Simulation summary

r2SCAN meta-GGA run on Y2CdS4 (Fd-3m), on the lattice of Sc2CdS4 finished: mean distance to the nearest neighbour = 2.494 Å, mean distance from the Y site to its 6 nearest neighbours = 2.640 Å